Calculated properties

PBEsol gives Cu2GeSSe2 [Cmc21] a volume of 20.2 Å3/atom.